Task: estimate the HSE06 on r2SCAN geometries result for an In atom (bonded to 4 O; to 5 O without the defect; 3.28 Å from the defect) at an O vacancy holding one H (charge -1; as H on metal; the missing O was bonded to 1 In, 1 Ga and 1 Zn; nearest metals Zn at 1.6 Å, Ga at 2.0 Å, In at 2.5 Å, Ga at 3.2 Å and Zn at 3.7 Å) in low-density amorphous InGaZnO4 (4.75 g/cm³) (remark: such values missed their lab check, which had only other elements; a learned potential made the glass; metals trap two of the electrons, and in HSE06 such forms are almost never as stable as charge +1).
Answer: ¹¹⁵In quadrupole coupling C_Q (eQV_zz/h) -263 MHz

Q: What does optB88-vdW//r2SCAN+rVV10 give for the reaction Ru(tmm)(CO)3 → Ru(tmm)(CO)2* + CO (Ru(tmm)(CO)3 = tricarbonyl(trimethylenemethane)ruthenium) on α-cristobalite SiO2(101) slab with 4.9 Si-H terminations per nm² of surface (in-plane cell area 1.63 nm²) (remark: r2SCAN+rVV10 missed its lab check on barriers; a higher saddle may lie on the way)?
A: The activation energy from the adsorbed state is 1.79 eV and the transition-state energy referenced to the reactants at infinite separation is 1.24 eV.